{"formula": "gas-phase reaction Sb(OiPr)3 → Sb(OH)(OiPr)2 + propene", "xc": "ωB97M-V//PBE0-D3(BJ)", "remark": "not checked against measurements", "ΔH_rxn at 298 K [kJ mol⁻¹]": 59.4, "G(products) − G(reactants) at 298 K and 1 bar [kJ mol⁻¹]": 4, "G(products) − G(reactants) at 500 K and 1 bar [kJ mol⁻¹]": -37, "G(products) − G(reactants) at 700 K and 1 bar [kJ mol⁻¹]": -77}